ordered Hf₁.₅Zr₀.₅NbN₃ in P6̄m2 by GGA-PBEsol → bulk modulus 294 GPa
PbRhMnTi in F4̄3m by vdW-DF3-opt1 → bulk modulus 185 GPa
IrTaSr in P4/nmm by HSE → bulk modulus 54 GPa
La3AuCu2 in P4/mmm by PET-OMAD-S (machine-learned potential) → bulk modulus 65 GPa
Ni₃CoLu₂ in R3̄m by HSE → bulk modulus 94 GPa
ordered Mg₀.₂Zn₀.₈S₀.₈Te₀.₂ in R3m by MACE-MPA-0 (machine-learned potential) → bulk modulus 55 GPa
V3W2 in R-3m by PET-OMAD-S (machine-learned potential) → bulk modulus 215 GPa
Rh₂ScSi₂ in I4/mmm by SevenNet-0 (machine-learned potential) → bulk modulus 158 GPa
Zr5Mo2 in I4/mmm by PET-OMAD-S (machine-learned potential) → bulk modulus 99 GPa
ordered Ba₀.₅Sr₀.₅SeO₄ in R3̄ by GGA-PBEsol → bulk modulus 44 GPa
Al₂MgGeN₄ in I4̄2m by GGA-PBEsol → bulk modulus 180 GPa
Sn₂NbS₆ in R3̄ by HSE06+D3(BJ) → bulk modulus 45 GPa
PbGe₂Si₅ in I4̄2m by GFN1-xTB (tight binding) → bulk modulus 69 GPa
Sb₂S₂Te in R3̄m by rev-vdW-DF2 → bulk modulus 35 GPa
ordered Sr₀.₅Ca₀.₅Al₂O₄ in Pm by rigid-ion Morse (force field) → bulk modulus 162 GPa
AgPt₆Mg in Fm3̄m by HSE → bulk modulus 212 GPa
Ta₆CN₅ in Amm2 by GGA-PBEsol → bulk modulus 322 GPa
ordered Ta₀.₅Nb₀.₅W₀.₅Mo₀.₅ in I4/mmm by HSE12s → bulk modulus 254 GPa
Ni₂CoMn₃ in Pmmm by GGA-PBEsol (remark: not the ground state) → bulk modulus 234 GPa
NiRbSe₂ in I4̄m2 by PET-OMat-S (machine-learned potential) → bulk modulus 34 GPa
RhVZr₂ in P4/mmm by GGA-PBEsol → bulk modulus 156 GPa
Ca4SiGeO8 in F222 by MACE-MPA-0 (machine-learned potential) → bulk modulus 94 GPa
CdSbAs in P3m1 by PET-OMAD-S (machine-learned potential) → bulk modulus 41 GPa
In₄NP₂Sb in P4̄m2 by HSE → bulk modulus 72 GPa